Computed values

- PdPtHg2Bi2 in P-1: r2SCAN+rVV10 bulk modulus 87 GPa